DFT results

We ran r2SCAN meta-GGA on BiGaO3 (Pcca) and found that its formation energy from the elements is -1.69 eV atom⁻¹.

We ran r2SCAN meta-GGA on SrI$_{2}$ (No. 136) and found that its formation energy from the elements is -1.94 eV atom⁻¹. Experiment gives SrI2 (Pbca) a formation enthalpy of -134 kcal/mol (single crystal, 298 K).

We ran r2SCAN meta-GGA on a BeSiN$_{2}$(11-20) slab (No. 156) and found that its γ$_{surf}$ is 1.73 J/m2.

When Y$_{4}$Mn$_{3}$Co$_{3}$Al$_{2}$ (No. 12) is calculated with r2SCAN meta-GGA, the compression modulus is 74 GPa.

We ran HSE06 hybrid DFT on YRuBO$_{5}$ (No. 2) and found that its calculated smallest direct band-gap energy E$_{g}$,dir is 1.44 eV.

When Ge$_{3}$SiTe$_{5}$ (No. 14) is calculated with r2SCAN meta-GGA, the formation energy from the elements is -0.07 eV atom⁻¹.

We ran r²SCAN+rVV10 on Mn$_{2}$Rh$_{2}$S$_{5}$ (No. 29) and found that its volume is 17.6 Å3/atom.

When TiCo$_{5}$Bi (No. 143) is calculated with r2SCAN meta-GGA (remark: the magnetic order is undecided), the total magnetic moment per atom is 1.05 μB per atom.

We ran r²SCAN+rVV10 on Sc$_{2}$SnSiSe$_{6}$ (No. 2) and found that its volume is 26.9 Å3/atom.

When Mg$_{3}$O$_{2}$S (No. 12) is calculated with r²SCAN+rVV10, the calculated smallest direct band-gap energy E$_{g}$,dir is 3.62 eV.

We ran r²SCAN+U on CuMnRh2O5 (P-6m2) (remark: the magnetic order is undecided) and found that its largest atomic magnetic moment is 3.06 Bohr magnetons and its magnetization is 0.00 T.

When FeVO$_{2}$(OH)$_{2}$ (No. 6) is calculated with r²SCAN+U, the total magnetic moment per atom is 0.38 μB per atom.

We ran DFT (PBEsol) on the (0001) surface of TiTa2V2C4As (P63/mmc) and found that its electron work function is 5.24 eV.

When SrMnGa$_{2}$O$_{6}$ (No. 131) is calculated with r²SCAN+U, the crystallographic density D$_{x}$ is 5.11 g/cm^3 and the decomposition energy ΔE$_{d}$ (compound minus competing phases) is 184 meV/atom.

When ScW2CoB3 (Cmcm) is calculated with r2SCAN meta-GGA, the G is 197 GPa and the E-modulus is 475 GPa.

We ran the RPA on formation and cohesion (on r²SCAN's orbitals) on cristobalite-type BAsO4 (I-4) and found that its ΔE$_{f}$^RPA is -1.91 eV atom⁻¹ and its cohesive energy E$_{coh}$ from ACFDT-RPA is 4.95 eV atom⁻¹.

When Hf$_{6}$AlP$_{2}$ (No. 140) is calculated with r²SCAN+rVV10, the formation energy from the elements is -0.89 eV atom⁻¹.

When the (110) face of yttrium iron garnet (Y$_{3}$Fe$_{5}$O$_{12}$) is calculated with r²SCAN+U, the γ$_{surf}$ is 1.86 J/m2.

When Al$_{2}$Te$_{3}$ (No. 9) is calculated with r²SCAN+rVV10, the volume is 31.9 Å3/atom.

We ran r²SCAN+U+rVV10 on NiSbO(PO$_{4}$) (No. 19) and found that its total magnetic moment per atom is 0.00 μB per atom.

When Co$_{5}$Pd$_{3}$ (No. 129) is calculated with r2SCAN meta-GGA, the formation energy from the elements is -0.01 eV atom⁻¹.

We ran r²SCAN+rVV10 on NiSb2Te5 (R-3) and found that its formation energy from the elements is -0.13 eV atom⁻¹.

When MnAlSiPS$_{3}$ (No. 156) is calculated with r²SCAN+rVV10, the formation energy from the elements is -0.88 eV atom⁻¹.

When CoPd (No. 187) is calculated with OFR2, the volume is 12.9 Å3/atom.